With PET-OMat-S (machine-learned potential), we obtain for VNbTi₄Si₄ (space group #83) a polycrystalline transverse sound velocity of 4.532 km/s and a Debye characteristic temperature from elastic data of 604.8 K. Calculations on Ba2SrZrAl2O9 (space group P-3m1) with DFT-PBEsol yield a polycrystalline transverse sound velocity of 3.723 km/s and a Debye characteristic temperature from elastic data of 533.2 K. Calculations on GaZn₂Rh₆Hf₃ (space group #71) with PET-MAD-S 1.6 (machine-learned potential) yield a polycrystalline transverse sound velocity of 2.407 km/s and a Debye characteristic temperature from elastic data of 325.9 K. With DFT-PBEsol, we obtain for CaGa2SiP3N (space group Cm) a polycrystalline transverse sound velocity of 3.349 km/s and a Debye characteristic temperature from elastic data of 423.2 K. Calculations on NaGaIn2F6 (space group R-3m) with DFT-PBEsol yield a polycrystalline transverse sound velocity of 1.560 km/s and a Debye characteristic temperature from elastic data of 213.9 K. Calculations on Zr₂LuY₃P₆ (space group #38) with PET-OMat-S (machine-learned potential) yield a polycrystalline transverse sound velocity of 3.436 km/s and a Debye characteristic temperature from elastic data of 411.6 K. Calculations on NaCs₂AsBrCl₅ (space group #107) with MACE-MPA-0 (machine-learned potential) yield a polycrystalline transverse sound velocity of 1.759 km/s and a Debye characteristic temperature from elastic data of 184.0 K. With DFT-PBEsol, we obtain for InLiNa₄O₄ (space group #5) a polycrystalline transverse sound velocity of 2.468 km/s and a Debye characteristic temperature from elastic data of 338.7 K. Calculations on In₂Ca₃Ge (space group #65) with DFT-PBEsol yield a polycrystalline transverse sound velocity of 2.315 km/s and a Debye characteristic temperature from elastic data of 259.1 K. With DFT-PBEsol, we obtain for InAgCa₂S₄ (space group #8) a polycrystalline transverse sound velocity of 1.735 km/s and a Debye characteristic temperature from elastic data of 195.0 K. With DFT-PBEsol, we obtain for BaSrCdSb2 (space group Cmc21) a polycrystalline transverse sound velocity of 1.872 km/s and a Debye characteristic temperature from elastic data of 190.8 K. Calculations on Bi₂Sr₃BaO (space group #71) with DFT-PBEsol yield a polycrystalline transverse sound velocity of 1.984 km/s and a Debye characteristic temperature from elastic data of 205.7 K. Calculations on CdBiS2I (space group C2/m) with DFT-PBEsol yield a polycrystalline transverse sound velocity of 1.720 km/s and a Debye characteristic temperature from elastic data of 192.9 K. With DFT-PBEsol, we obtain for SrCa2PbSe4 (space group P2/m) a polycrystalline transverse sound velocity of 2.393 km/s and a Debye characteristic temperature from elastic data of 262.8 K. Calculations on Al₇PAs₄Sb₂ (space group #160) with DFT-PBEsol yield a polycrystalline transverse sound velocity of 3.112 km/s and a Debye characteristic temperature from elastic data of 356.5 K. Calculations on Sc₃YC₂ (space group #166) with hybrid DFT (HSE06) yield a polycrystalline transverse sound velocity of 3.801 km/s and a Debye characteristic temperature from elastic data of 470.7 K. Calculations on Pb2WO5 (space group C2/c) with HSE12 yield a polycrystalline transverse sound velocity of 1.887 km/s and a Debye characteristic temperature from elastic data of 254.6 K. Calculations on ZnMgSeTe (space group #9) with DFT-PBEsol yield a polycrystalline transverse sound velocity of 1.999 km/s and a Debye characteristic temperature from elastic data of 222.0 K. With DFT-PBEsol, we obtain for PbLi₂GeTe₃Se (space group #8) a polycrystalline transverse sound velocity of 1.385 km/s and a Debye characteristic temperature from elastic data of 151.8 K. Calculations on B₄PAsSb₂ (space group #25) with DFT (LDA) yield a polycrystalline transverse sound velocity of 4.544 km/s and a Debye characteristic temperature from elastic data of 606.5 K. Calculations on Li₄K₄Se₃S (space group #107) with DFT-PBEsol yield a polycrystalline transverse sound velocity of 2.494 km/s and a Debye characteristic temperature from elastic data of 289.0 K. With DFT (LDA), we obtain for Ga₄PAs₂Sb (space group #115) a polycrystalline transverse sound velocity of 2.842 km/s and a Debye characteristic temperature from elastic data of 330.8 K. Calculations on AlGaHgSc (space group #47) with HISS yield a polycrystalline transverse sound velocity of 2.645 km/s and a Debye characteristic temperature from elastic data of 331.2 K. With DFT (r2SCAN), we obtain for Ga2Al3As5 (space group C2) a polycrystalline transverse sound velocity of 3.259 km/s and a Debye characteristic temperature from elastic data of 379.5 K. Calculations on Ba2Ca4Sr3Mg3 (space group C2/m) with PET-MAD-S 1.6 (machine-learned potential) yield a polycrystalline transverse sound velocity of 1.853 km/s and a Debye characteristic temperature from elastic data of 173.7 K. Calculations on Mg2Zn4Se3S2Te (space group P1) with PET-MAD-S 1.6 (machine-learned potential) yield a polycrystalline transverse sound velocity of 2.333 km/s and a Debye characteristic temperature from elastic data of 270.8 K. Calculations on HfSi₂GeO₈ (space group #65) with DFT (r2SCAN) yield a polycrystalline transverse sound velocity of 4.941 km/s and a Debye characteristic temperature from elastic data of 776.7 K. With DFT-PBEsol, we obtain for BaMg2Pb3S6 (space group C2/m) a polycrystalline transverse sound velocity of 2.162 km/s and a Debye characteristic temperature from elastic data of 249.3 K. With DFT-PBEsol, we obtain for Ni₅MnP (space group #123) a polycrystalline transverse sound velocity of 3.413 km/s and a Debye characteristic temperature from elastic data of 508.8 K. Calculations on Al₂AsBi (space group #21) with DFT-PBEsol yield a polycrystalline transverse sound velocity of 2.401 km/s and a Debye characteristic temperature from elastic data of 265.4 K. With DFT-PBEsol, we obtain for ZnHg₂MgTe₂S₂ (space group #42) a polycrystalline transverse sound velocity of 1.608 km/s and a Debye characteristic temperature from elastic data of 178.8 K. Calculations on AlSc₂GaN₄ (space group #8) with MACE-MPA-0 (machine-learned potential) yield a polycrystalline transverse sound velocity of 4.767 km/s and a Debye characteristic temperature from elastic data of 724.3 K.